Calculated properties

crystal	symmetry	case	theory	remark	result
La1 Ru1 Si2	P2_1/m	-	rVV10	doubtful: it includes the strain energy of another functional's geometry	formation energy -0.73 eV per atom
P1 Sc1 Zr2	Cmcm	-	PET-MAD-S 1.6 (machine-learned potential)	-	formation energy -0.91 eV per atom
Ge5 Si4 Sn3	Cm	neutral missing germanium atom (site 3 of 5), 36 atoms per supercell, pure elements as reference	PBEsol+SOC	doubtful: it includes the strain energy of another functional's geometry	energy of formation 1.51 eV
Ga2 Hf2 Ti1	P4/mbm	(100) surface, 6.9 Å thick film	PET-OMat-S (machine-learned potential)	-	specific surface energy 2.08 J m-2
Al3 Cu2 Ir2 Ni1	Cmm2	-	r2SCAN+rVV10	-	near-Fermi-level density of states (DOS, window half-width ≈ 0.4 eV) 0.488 states/eV per atom
As1 N7 Pd4	R3	-	GGA-PBEsol	-	formation energy referenced to the Pa-3 phases of PdN2 and PdAs2 155.0 meV/atom
Cl6 Fr2 Ni1	Fm-3m	(110) surface, 14.5 Å thick film	GGA-PBEsol	-	ionization potential (IP) 6.63 eV
Al8 C3 N4	R-3m	indium substituting for aluminum (next to 1 N), substitution level 1/24	r²SCAN	-	ΔE_sub 2.95 eV
Mg2 Sr1 Y1	P4/mmm	(110) surface, 8.4 Å thick film	optB88-vdW	-	near-Fermi-level density of states (DOS, window half-width ≈ 0.2 eV) 1.345 states/eV per atom
Ag2 Mg1 Sn1 Te4	I-4	lead substituting for silver (site 2 of 2), substitution level 1/8	PET-OMat-S (machine-learned potential)	-	ΔE_sub 0.19 eV
Cr1 Pd1 Pt2	P4/mmm	cobalt substituting for chromium, substitution level 1/8	HSE	-	near-Fermi-level density of states (DOS, window half-width ≈ 0.4 eV) 0.657 states/eV per atom; spin polarisation near the Fermi level 41.41 %; net spin magnetic moment per cell 21.15 μB; maximum site-projected spin moment 3.528 μB
Mg5 Pt1 Rh4	P4/mmm	zinc substituting for platinum, substitution level 1/4	GGA-PBEsol	-	near-Fermi-level density of states (DOS, window half-width ≈ 0.4 eV) 0.583 states/eV per atom
YSc4N5	I4/m	(100) surface, 10.8 Å film	GGA-PBEsol	-	ionization potential (IP) 3.53 eV
Al2 La1 O6 Y1	Imm2	-	r²SCAN	-	formation energy referenced to the Imma phases of LaAlO3 and YAlO3 16.46 meV/atom
Hf2 La4 O12 Ti1	R-3	-	MACE-MPA-0 (machine-learned potential)	-	polycrystalline shear modulus in the Voigt-Reuss-Hill approximation 73.58 GPa; E_VRH 190.4 GPa; C11 287.0 GPa; C12 134.4 GPa; C13 99.18 GPa; C33 189.1 GPa
Y3Sc2	C2/c	(001) surface, 12.4 Å film	GGA-PBEsol	-	workfunction 3.17 eV
HfZr2Rh2NiAl3	Amm2	(010) surface, 6.1 Å film	vdW-DF3-opt1	doubtful: it includes the strain energy of another functional's geometry	specific surface energy 2.22 J m-2
Co4 Ni1	Immm	(001) surface, 12.2 Å thick film	HSE	-	magnetic moment per atom 1.70 Bohr magnetons per atom
Co7 Pt6	R-3m	(10-11) surface, 4.0 Å thick film	PBEsol+SOC	-	near-Fermi-level density of states (DOS, window half-width ≈ 0.2 eV) 1.198 states/eV per atom; maximum site-projected spin moment 1.976 μB; maximum on-site orbital magnetic moment (absolute value) 0.142 μB
Ti6IrPd	Pm-3	neutral Pd vacancy, 32-atom cell	OFR2	-	near-Fermi-level density of states (DOS, window half-width ≈ 0.4 eV) 1.427 states/eV per atom
Tl2ZrF6	P-3m1	(10-10) surface, 10.5 Å film	HSE	-	calculated smallest valence-to-conduction band gap at the same k-point 6.498 eV
Sr2GeNAs	P21/m	-	mBEEF	-	calculated smallest valence-to-conduction band gap at the same k-point 0.928 eV
TiCu3O4	Cm	(010) surface, 4.4 Å film	r²SCAN	-	nearest-neighbor distance averaged over all atoms 1.833 Å; film thickness (nucleus to nucleus) 4.383 Å; smallest interatomic separation 1.777 Å
Au1 Ni2 Zn1	-	(100) film, roughly 8 angstroms thick, using the ordered phase's crystallographic axes, outermost gold atoms replaced by silver	GGA-PBEsol	doubtful: the cells may differ in a second way, such as a distortion that only some of them made, so their differences needn't come from the stated change	nearest-neighbor distance averaged over all atoms 2.472 Å; geometric thickness (center to center of the outermost atoms) 7.291 Å; separation between a replacement atom and the closest atom in the rest of the thin film 2.584 Å
α-Mg2C3	-	(100) surface, 13.2 Å thick film	TASK	-	conduction band minimum below the vacuum level 2.34 eV
Mg4 Ni1 Pt1 S8	C2/m	-	MS2	doubtful: it includes the strain energy of another functional's geometry	formation energy referenced to the Imma phases of Mg2NiS4 and Mg2PtS4 0.453 meV/atom
Mg4Hg6Te3S5Se2	C2	-	HSE	-	V/N 28.1 Å3/atom
K3NaAg2As2	Pm	Sr substituting for K (next to 4 Ag, 4 As, 4 K and 3 Na), 1 in 12	HSE	-	calculated largest gap near E_F 1.212 eV; calculated occupied-unoccupied gap 0.000 eV
Cl6 Cs1 In1 V1	P312	(11-20) surface, 6.5 Å thick film	DFT-LDA	not the ground state	ionization potential (IP) 4.71 eV
Al4Se3S3	Cm	-	r2SCAN+D3(BJ)	-	V/N 21.2 Å3/atom
Nb1 Ni1 Si1	Imma	neutral missing niobium atom, 36-site supercell	DFT-LDA	-	near-Fermi-level density of states (DOS, window half-width ≈ 0.4 eV) 0.672 states/eV per atom
Mn1 Rh1 Si1	Pnma	nickel substituting for rhodium, doped with 25% nickel	r²SCAN	-	near-Fermi-level density of states (DOS, window half-width ≈ 0.4 eV) 0.366 states/eV per atom; spin polarisation near the Fermi level -37.04 %; net spin magnetic moment per cell 14.65 μB; maximum site-projected spin moment 3.664 μB